We ran HSE06-D3(BJ)//r²SCAN+rVV10 on bis(cyclopentadienyl)dihydridomolybdenum adsorbed on a full inhibitor layer of bis(dimethylamino)dimethylsilane (bound by SiMe2(NMe2)2 + H* → SiC4H12N* + C2H7N; 2.1 per nm²) on non-crystalline SiO₂ with 4.1 surface OH groups per square nanometer (1.45 nm² supercell) (remark: not checked against measurements; one patch of a glass that a learned potential made; the slab has a lower form) and found that its molecular adsorption energy (negative if bound) is -0.88 eV.

When the sublimation Al2(C7H13N2)2(Me)4(s) → Al2(C7H13N2)2(Me)4(g) (C7H13N2 has SMILES CC(C)[N-]C1=NCCC1) (P21/c molecular crystal with 2 formula units in the primitive unit cell) is calculated with r²SCAN+rVV10//rev-vdW-DF2 (remark: the same calculation in rev-vdW-DF2 missed its lab check on differences between like compounds), the static sublimation energy (no vibrations) is 151.3 kJ/mol and the sublimation enthalpy at 298 K is 146.2 kJ/mol.

We ran rev-vdW-DF2 on PO adsorbed on CoSi(100) exposing both Co and Si atoms (remark: this method missed its lab check) and found that its formation energy (against H2O(g), PH3(g) and H2(g)) is -1.22 eV.

We ran r²SCAN+rVV10 on Zr(NMe2)4 adsorbed on Ge(100)-(2×1), with one H on each dimer atom (coverage 0.78 per nm², intact) and found that its shortest nonbonded distance from adsorbate Zr to surface H is 3.08 Å and its largest change in Zr-N bond length on adsorption is 0.012 Å.

We ran r²SCAN molecular dynamics on the recoil ejection of SiH from the surface of H-terminated Si(111) (one H per surface Si atom) (8.74 eV center-of-mass recoil of SiH along the outward normal, with its Si atom 1.50 Å below the highest atom and 3 Si-Si bonds to the substrate, cell area 1.15 nm², T = 0 K, one trajectory) and found that its force pulling the SiH back (at 7.2 fs) is 3.65 eV/Å, its force pulling the SiH back (at 15.06 fs) is 5.20 eV/Å, its force pulling the SiH back (at 25.26 fs) is 4.63 eV/Å, its force pulling the SiH back (at 37.77 fs) is 1.81 eV/Å, its force pulling the SiH back (at 56.36 fs) is 1.01 eV/Å and its force pulling the SiH back (at 79.9 fs) is 0.53 eV/Å.

We ran HSE06 (partly with r²SCAN force constants) + T-matrix and Boltzmann transport on a Si interstitial defect (Siᵢ) in zinc-blende aluminum monophosphide (charge +2, defect conc. 1E20 cm-3, w/o free-carrier scattering) (remark: the same calculation in r2SCAN missed its lab check on dopants that give free carriers; the defect's scattering is probably a little low; rough, as an atom is too loosely held to be harmonic) and found that its lattice thermal conductivity at 300 K (with only the defect's force-constant change, as if it had no mass) is 35.7 W/(m K).

We ran PBE0-D3(BJ)//ωB97X-D3(BJ) on the dissociative (e,2e) reaction of gas-phase GeCl₃(OSiH₃) leading to neutral GeCl₃ and structurally rearranged SiH₃O⁺ (remark: not checked against measurements) and found that its thermochemical threshold energy at 0 K is 10.40 eV.

When iron on a copper site at a coherent twin boundary (CTB) on (111) in Cu (copper) (Fm3̄m, no. 225) is calculated with r2SCAN (remark: an electronic state is unsure), the Bader charge of Fe (on the site nearest the fault plane) is 0.43 e, the distance from Fe to its nearest atom (on the site nearest the fault plane) is 2.532 Å, the Bader charge of Fe (far from the fault) is 0.43 e, the distance from Fe to its nearest atom (far from the fault) is 2.537 Å and the relaxation volume (far from the fault) is 1.4 Å³.

We ran r²SCAN with semicore states on an O atom (bonded to 2 In and 1 Ga at 1.91 to 2.11 Å) in low-density amorphous InGaZnO₄ (5.24 g/cm³) (defect-free, melt-quenched sample 7) (remark: such values missed their lab check; a learned potential made the glass) and found that its quadrupole coupling C_Q of ¹⁷O is 5.71 MHz.

We ran CCSD(T)//ωB97X-D3(BJ) on the gas-phase ion-pair formation e⁻ + BuPO3H2 → CH3CH2CH2CH2PO2OH⁺ (rearranged) + H⁻ + e⁻ (parent molecule: butylphosphonic acid) (remark: not checked against measurements) and found that its thermochemical threshold energy at 0 K is 11.54 eV.

We ran r²SCAN+rVV10//rev-vdW-DF2 on the reaction O2* → 2 O* on Ir(211) (remark: not checked against measurements) and found that its reaction energy (each species adsorbed separately) is -2.90 eV.

When CH₃C* dissociation to CH₃* + C* over the Si-terminated C54-TiSi₂(111) slab is calculated with harmonic transition-state theory on RPBE//rev-vdW-DF2, the log10 of the forward rate constant in s⁻¹ (200 °C) is 0.2, the log10 of the forward rate constant in s⁻¹ (300 °C) is 2.5 and the log10 of the forward rate constant in s⁻¹ (400 °C) is 4.1.

We ran PBE0-D3(BJ) on the gas-phase reaction IrF5 + NH3 → IrF4(NH2) + HF (remark: not checked against measurements; the reactants first form a complex; the products need a change of spin; the barrier from the reactants' complex may be much higher) and found that its activation enthalpy at 298 K (one step, from separated reactants) is -118.1 kJ/mol and its activation entropy at 298 K and 1 bar (one step, from separated reactants) is -165 J/(mol K).

We ran harmonic transition-state theory on RPBE//rev-vdW-DF2 on Si₂H₆* → 2 SiH₃* on O-precovered Mo(110) (8.0 O/nm²) (surface cell area 1.12 nm²) (remark: the layer rearranges into a higher form than its reference, and a lower one may exist; an adsorbed state may be short-lived) and found that its log10 of the backward rate constant in s⁻¹ (300 °C, per site at unit coverages) is 4.2.

When a H interstitial defect (Hᵢ) in W (wolfram) (Pm3̄n, no. 223) (P_H₂ = 1 bar, solid solution only, compounds not considered) is calculated with RPBE on rescaled r²SCAN geometries, the log10 of the solubility in H atoms per host atom (100 °C) is -12.6, the log10 of the solubility in H atoms per host atom (400 °C) is -8.4 and the log10 of the solubility in H atoms per host atom (800 °C) is -6.4.

We ran HSE06 on wurtzite GaN with Li on 12.5% of the cation sites and Hf on 25% of the cation sites (stress-free, one quasi-random Ga30Hf12Li6N48 cell) (remark: not checked against measurements) and found that its lattice constant a is 3.326 Å and its lattice constant c is 5.128 Å.